PBEsol on r2SCAN+rVV10 geometries run on rutile-phase TiO₂ containing 2 Al in place of Ti and 1 vacant O site per 16 formula units, (101) film held at 50% of the full epitaxial strain for a MoO₂ substrate, most favorable configuration found, space group P1, ideal rutile coordinate system (remark: not checked against measurements; the rutile cell can't hold a distortion that may lower it; for one orientation of the dopants) finished: mean Born effective charge of O along a = -2.58 e, mean Born effective charge of O along b = -2.67 e, mean Born effective charge of O along c = -3.38 e
PBEsol on r2SCAN+rVV10 geometries run on Zr-alloyed anatase TiO₂ with 1 Zr on the Ti sublattice per 8 formula units, (101) film coherently strained by 0% in plane, P4̄2m, crystal frame of undistorted anatase (remark: not checked against measurements) finished: mean Born effective charge of O along a = -3.21 e, mean Born effective charge of O along b = -3.21 e, mean Born effective charge of O along c = -2.80 e
PBEsol on r2SCAN+rVV10 geometries run on periodic (111) heterostructure of alternating B1-phase SrO and BaO layers, alternating slabs of 2 and 1 cation planes, no applied stress, P3̄m1, pseudocubic basis (a ≤ b ≤ c) (remark: not checked against measurements) finished: mean Born effective charge of O along a = -2.56 e, mean Born effective charge of O along b = -2.56 e, mean Born effective charge of O along c = -2.56 e
PBEsol on r2SCAN+rVV10 geometries run on TiO₂ in the rutile structure with Ca on 1 of the Ti sites and F on 2 of the O sites in 8 formula units, lowest in energy of the arrangements tried, relaxed to σ_ij = 0, P1 space group, indexed on the ideal rutile cell with a ≤ b (remark: not checked against measurements) finished: mean Born effective charge of O along a = -2.80 e, mean Born effective charge of O along b = -2.71 e, mean Born effective charge of O along c = -3.27 e, mean Born effective charge of F along a = -1.51 e, mean Born effective charge of F along b = -1.58 e, mean Born effective charge of F along c = -1.75 e
PBEsol on r2SCAN+rVV10 geometries run on (100)-oriented TiO₂/SnO₂ superlattice in the rutile structure, layers 3 and 3 cation planes thick, unstressed P2 cell, in the ideal rutile frame (remark: not checked against measurements) finished: mean Born effective charge of O along a = -2.45 e, mean Born effective charge of O along b = -2.58 e, mean Born effective charge of O along c = -2.78 e
PBEsol on r2SCAN+rVV10 geometries run on (100)-oriented TiO₂/HfO₂ superlattice in the rutile structure, layers 1 and 3 cation planes thick, unstressed P2 cell, in the ideal rutile frame (remark: not checked against measurements) finished: mean Born effective charge of O along a = -2.74 e, mean Born effective charge of O along b = -2.75 e, mean Born effective charge of O along c = -3.04 e
PBEsol on r2SCAN+rVV10 geometries run on TiO₂:Sn (rutile, 1 Sn_Ti in 8 f.u.), (001) film at -2% biaxial strain, space group Immm, the ideal rutile cell's axes a ≤ b (remark: not checked against measurements; functionals give different space groups) finished: mean Born effective charge of O along a = -3.07 e, mean Born effective charge of O along b = -3.07 e, mean Born effective charge of O along c = -3.55 e
PBEsol on r2SCAN+rVV10 geometries run on BaTiO₃ crystallized in a perovskite lattice, space group R3m, zero stress, pseudocubic axes with a ≤ b ≤ c (remark: not checked against measurements) finished: mean Born effective charge of O along a = -3.00 e, mean Born effective charge of O along b = -3.00 e, mean Born effective charge of O along c = -3.00 e
PBEsol on r2SCAN+rVV10 geometries run on TiO₂:Sn (rutile, 1 Sn_Ti in 8 f.u.), (110) epi layer, fully strained to MoO₂, sp. gr. Cm, ideal rutile cell setting, a ≤ b (remark: not checked against measurements) finished: mean Born effective charge of O along a = -2.63 e, mean Born effective charge of O along b = -2.63 e, mean Born effective charge of O along c = -3.42 e
PBEsol on r2SCAN+rVV10 geometries run on perovskite GdAlO3, stress-free, space group Pnma, pseudocubic axes a ≤ b ≤ c (remark: not checked against measurements) finished: mean Born effective charge of O along a = -2.27 e, mean Born effective charge of O along b = -2.34 e, mean Born effective charge of O along c = -2.34 e
PBEsol on r2SCAN+rVV10 geometries run on perovskite SrTiO₃/CaZrO₃ (110) superlattice, 1 and 1 cation planes in turn, stress-free, space group Ccc2, pseudocubic axes a ≤ b (remark: not checked against measurements) finished: mean Born effective charge of O along a = -2.83 e, mean Born effective charge of O along b = -2.83 e, mean Born effective charge of O along c = -2.62 e
PBEsol on r2SCAN+rVV10 geometries run on CaTiO₃ crystallized in a perovskite lattice, P21/m phase in a (001) film epitaxially constrained to the SrVO₃ lattice, pseudocubic setting with a ≤ b (remark: not checked against measurements) finished: mean Born effective charge of O along a = -3.14 e, mean Born effective charge of O along b = -3.14 e, mean Born effective charge of O along c = -3.15 e
PBEsol on r2SCAN+rVV10 geometries run on Ruddlesden-Popper Sr4Zr3O10, stress-free, space group P21/c, the ideal Ruddlesden-Popper cell's axes a ≤ b (remark: not checked against measurements; the Ruddlesden-Popper cell can't hold tilts that may lower it) finished: mean Born effective charge of O along a = -2.74 e, mean Born effective charge of O along b = -2.74 e, mean Born effective charge of O along c = -2.69 e
PBEsol on r2SCAN+rVV10 geometries run on TiO₂:Ge (rutile, 1 Ge_Ti in 8 f.u.), film orientation (110), coherent with SnO₂ substrate, space group P1, ideal rutile basis with a ≤ b (remark: not checked against measurements; for one orientation of the dopants) finished: mean Born effective charge of O along a = -2.72 e, mean Born effective charge of O along b = -2.74 e, mean Born effective charge of O along c = -3.01 e
PBEsol on r2SCAN+rVV10 geometries run on perovskite SrZrO3, (110) film at 0% biaxial strain, space group P-1, pseudocubic axes a ≤ b (remark: not checked against measurements) finished: mean Born effective charge of O along a = -2.80 e, mean Born effective charge of O along b = -2.82 e, mean Born effective charge of O along c = -2.82 e
PBEsol on r2SCAN+rVV10 geometries run on TiO₂:Al,H (rutile, 1 Al_Ti + 1 H_i in 8 f.u.), lowest-energy configuration found, (101) film coherently strained to SnO₂, space group P1, ideal rutile axes (remark: not checked against measurements; for one orientation of the dopants) finished: mean Born effective charge of O along a = -2.52 e, mean Born effective charge of O along b = -2.47 e, mean Born effective charge of O along c = -3.24 e, mean Born effective charge of H along a = 0.58 e, mean Born effective charge of H along b = 0.70 e, mean Born effective charge of H along c = 0.44 e